Crystal; Symmetry; Functional; Remark; Bulk modulus divided by modulus of rigidity; Longitudinal sound velocity [km s⁻¹]; Sound velocity vT (shear mode) [km s⁻¹]; Mean sound speed [km s⁻¹]; T_Debye [K]; Lower limit of lattice thermal conductivity [W/(m K)]
Ni3Sn2; R-3m; r²SCAN; metallic, and in good metals electrons carry most of the heat; 2.24; 4.85; 2.57; 2.87; 343; 0.90
Fr2NaBiBr6; Fm-3m; r2SCAN+rVV10; -; 1.82; 2.59; 1.46; 1.62; 145; 0.28